First-principles data

Task: estimate the r2SCAN+rVV10 result for the reaction Bi (adatom) + Si (top layer) → Bi (top layer) + Si (adatom) (incorporation of an adatom) on clean Si(001)-2×1 at an in-plane strain of −1.5% (2.29 nm² cell) (remark: not checked against measurements).
Answer: E_incorp (negative if energetically favourable) -0.16 eV

Task: estimate the RPBE//r2SCAN+rVV10 result for the reaction P (adatom) + Ge (top layer) → P (top layer) + Ge (adatom) (incorporation of an adatom) on clean Ge(001) 2×1 (2.56 nm² cell) (remark: not checked against measurements).
Answer: E_incorp (negative if energetically favourable) -0.36 eV

Q: What does rev-vdW-DF2//r2SCAN+rVV10 give for the reaction In (adatom) + Ga (top layer) → In (top layer) + Ga (adatom) (incorporation of an adatom) on clean GaN(10-10) (1.32 nm² cell) (remark: not checked against measurements; includes a rearrangement of the surface)?
A: The E_incorp (negative if energetically favourable) is 0.84 eV.

Q: What does RPBE//r2SCAN+rVV10 give for the reaction P (adatom) + Si (top layer) → P (top layer) + Si (adatom) (incorporation of an adatom) on clean Si(001)-2×1 (2.36 nm² cell) (remark: not checked against measurements)?
A: The E_incorp (negative if energetically favourable) is -0.34 eV.

Task: estimate the rev-vdW-DF2//r2SCAN+rVV10 result for the reaction Si (adatom) + Ga (top layer) → Si (top layer) + Ga (adatom) (incorporation of an adatom) on clean GaAs (110) facet (1.35 nm² cell) (remark: not checked against measurements).
Answer: E_incorp (negative if energetically favourable) -0.93 eV

Q: What does rev-vdW-DF2//r2SCAN+rVV10 give for the reaction Be (adatom) + Al (top layer) → Be (top layer) + Al (adatom) (incorporation of an adatom) on clean AlN (11-20) facet (1.07 nm² cell) (remark: not checked against measurements)?
A: The E_incorp (negative if energetically favourable) is -0.61 eV.

Q: What does r2SCAN+rVV10 give for the reaction N (adatom) + Si (top layer) → N (top layer) + Si (adatom) (incorporation of an adatom) on clean Si(001)-2×1 at an in-plane strain of −1.5% (2.29 nm² cell) (remark: not checked against measurements)?
A: The E_incorp (negative if energetically favourable) is -0.66 eV.

Q: What does RPBE//r2SCAN+rVV10 give for the reaction Sc (adatom) + In (top layer) → Sc (top layer) + In (adatom) (incorporation of an adatom) on clean InN (10-10) facet (1.61 nm² cell) (remark: not checked against measurements)?
A: The E_incorp (negative if energetically favourable) is -1.77 eV.

Task: estimate the r2SCAN+rVV10 result for the reaction Ge (adatom) + Ga (top layer) → Ge (top layer) + Ga (adatom) (incorporation of an adatom) on clean GaN(11-20) (1.14 nm² cell) (remark: not checked against measurements).
Answer: E_incorp (negative if energetically favourable) -0.51 eV

Q: What does r2SCAN+rVV10 give for the reaction In (adatom) + Si (top layer) → In (top layer) + Si (adatom) (incorporation of an adatom) on clean Si(001) 2×1 (2.36 nm² cell) (remark: not checked against measurements; includes a change in the dimers' buckling and spins; includes a rearrangement of the surface)?
A: The E_incorp (negative if energetically favourable) is 0.50 eV.

Q: What does rev-vdW-DF2//r2SCAN+rVV10 give for the reaction Ge (adatom) + In (top layer) → Ge (top layer) + In (adatom) (incorporation of an adatom) on clean InN(11-20) (1.40 nm² cell) (remark: not checked against measurements)?
A: The E_incorp (negative if energetically favourable) is -1.44 eV.

Q: What does rev-vdW-DF2//r2SCAN+rVV10 give for the reaction In (adatom) + Al (top layer) → In (top layer) + Al (adatom) (incorporation of an adatom) on clean AlAs(110) (1.36 nm² cell) (remark: not checked against measurements)?
A: The E_incorp (negative if energetically favourable) is 1.04 eV.